gaseous AlH(SH), name: hydrido(sulfanyl)aluminium by ωB97M-V//ωB97X-D3(BJ) → weight of Al-centered 3p orbitals in the vertical-ionization hole orbital 39 %, weight of Al-centered 3s orbitals in the vertical-ionization hole orbital 31 %, weight of S-centered 3p orbitals in the vertical-ionization hole orbital 13 %, weight of H-centered 1s orbitals in the vertical-ionization hole orbital 10 %, ionized-orbital character not attributable to occupied free-atom shells (vertical ionization) 7 %, root-mean-square orbital radius r_rms of the electron removed by vertical ionization 1.9 angstrom